Calculations on a tungsten diboride (0001) [P63/mmc]/nickel bromide (0001) [R-3m] stack with r2SCAN+rVV10 yield a shortest nearest-neighbour distance across the interface of 2.66 Å and an interfacial dipole of -0.0192 eV.
Calculations on a ScPd3(110) [Pm-3m]/sodium pentasulfide (110) [Pnma] stack with r2SCAN+rVV10 yield a shortest nearest-neighbour distance across the interface of 2.25 Å and an interfacial dipole of 0.417 eV.